r²SCAN predicts that YB (P4/mmm) has a PDOS(E_F) of yttrium 4d orbitals per eV per atom of Y of 0.47 and a PDOS(E_F) of boron 2p orbitals per eV per atom of B of 0.15.
r²SCAN predicts that HfPt6Sn (P4/mmm) has a mean atoms-in-molecules (AIM) basin volume for Hf of 11.2 Å³, a mean atoms-in-molecules (AIM) basin volume for Pt of 17.4 Å³ and a mean atoms-in-molecules (AIM) basin volume for Sn of 13.9 Å³.
r²SCAN gives Ca4Mg4O(PO4)4F3 (C2) a depth of the other spin channel's band edge below the valence band maximum of 0.02 eV and a conduction band edge splitting ΔE_c between spin channels of 4.64 eV.
r2SCAN+rVV10 gives InSn2GeTe4 (P2/m) a mean atoms-in-molecules (AIM) basin volume for In of 22.8 Å³, a mean atoms-in-molecules (AIM) basin volume for Sn of 25.2 Å³, a mean atoms-in-molecules (AIM) basin volume for Ge of 21.2 Å³ and a mean atoms-in-molecules (AIM) basin volume for Te of 35.7 Å³.
r2SCAN+rVV10 predicts that CuZn(OH)3Cl (P21/m) has a modulus of rigidity of 23.5 GPa, an elastic modulus of 60.2 GPa, a Poisson's ratio σ of 0.28, a ρ_calc of 3.65 g/cm³, a bulk modulus B of 42.5 GPa and a universal anisotropy of 1.0.
r²SCAN gives LaZn5Al7 (Imm2) an absorptive part of the interband relative permittivity at 0.5 eV of 211, an absorptive part of the interband relative permittivity at 0.75 eV of 116, an absorptive part of the interband relative permittivity at 1 eV of 87, an absorptive part of the interband relative permittivity at 1.25 eV of 60, an absorptive part of the interband relative permittivity at 1.5 eV of 44 and an absorptive part of the interband relative permittivity at 2 eV of 24.
r²SCAN predicts that V2NiGe (P4/mmm) has an atomic volume of 12.8 A^3/atom.
r²SCAN predicts that MnNiRuAl (F-43m) has an electron occupation of the 3p subshell per aluminum atom of 2.4 and an E_F-referenced center of mass of the occupied Al 3p partial DOS of -3.64 eV.
r2SCAN+U predicts that NaCo(CO3)(SO4) (P1) has a minimum C–O interatomic distance of 1.22 Å, a minimum S–O interatomic distance of 1.46 Å, a minimum Co–O interatomic distance of 1.93 Å and a minimum Na–O interatomic distance of 2.25 Å.
HSE06 gives NaBiPaS4 (Imma) a calculated band gap of 2.18 eV.
r2SCAN+U gives K2Mn2(P2O7)F2 (Pbcn) a Néel temperature T_N of 4.6 K, a mean-field ordering temperature of 7.9 K, a Curie-Weiss temperature θ_CW of 0.17 K, a spin-wave bandwidth of 1.2 meV, a highest magnon speed of 0.17 km s⁻¹ and a slowest spin-wave velocity v_sw of 0.05 km s⁻¹.
r²SCAN predicts that Sr5LaZn6 (Cmmm) has a bulk modulus B of 31 GPa.
r2SCAN+rVV10 gives La3BiNSe (P21/m) a minimum La–N interatomic distance of 2.24 Å, a minimum La–Se interatomic distance of 3.01 Å and a minimum La–Bi interatomic distance of 3.21 Å.
r²SCAN predicts that ordered BaGa1.5Al0.5 (Fmmm) has a calculated band gap of 0.00 eV.
r2SCAN+U predicts that Li3Mn2CrO6 (C2/m) has an electron effective mass m* of 3.70 mₑ.
r²SCAN gives TlH3F4 (R-3c) an average net Bader charge per Tl atom of 0.93 e, an average net Bader charge per H atom of 0.75 e and an average net Bader charge per F atom of -0.79 e.